Calculated properties

| Formula | Case | Method | Remark | Result |
|---|---|---|---|---|
| the reaction SiHOCH3* → SiOCH3* + H* on Si-terminated HfSi(210) (axes b < c < a) | - | harmonic transition-state theory on rev-vdW-DF2 | this method missed its lab check on barriers | log10 of the forward rate constant in s⁻¹ (200 °C) 8.8; log10 of the forward rate constant in s⁻¹ (300 °C) 9.6; log10 of the forward rate constant in s⁻¹ (400 °C) 10.2; log10 of the backward rate constant in s⁻¹ (300 °C, per site at unit coverages) 11.5 |
| pristine (010) facet of Pnma NiSi (smallest lattice constant b) | N atom (bonded to O, and to Si and Ni of the surface) of intact adsorbed NO, adsorption density 0.89 nm⁻² | RPBE ΔSCF on r²SCAN+rVV10 geometries | its lab check passed, but had no case like this; the thin slab distorts; the surface is metastable, as it has a lower form; at best metastable, as a reacted form is lower | core-level N 1s binding energy (from the Fermi level, calibrated to one measured line) 397.95 eV |
| clean (0001)-oriented α-Al2O3 surface | surface Al atom (bonded to 3 O, and to O of the adsorbate; 0.5 Å above the adsorbate-free surface's top heavy atom) beside intact adsorbed CF3COOH, adsorption density 0.73 nm⁻² | r²SCAN ΔSCF on r²SCAN+rVV10 geometries | its lab check passed, but had no case like this; at best metastable, as a reacted form is lower; a bond of the surface opens | core-level Al 2p3/2 binding-energy shift (relative to the substrate's own line) 0.00 eV; initial-state part of the Al 2p3/2 shift (relative to the substrate's own line) -0.46 eV; final-state (screening) part of the Al 2p3/2 shift (relative to the substrate's own line) 0.46 eV |
| the reaction SiFI2* → SiFI* + I* on Si-terminated NbSi2(10-12) | - | RPBE//rev-vdW-DF2 | the saddle has no imaginary mode on a rigid slab; the barrier may be too low, as DFT didn't follow the whole path | activation barrier from the adsorbed reactant 0.31 eV |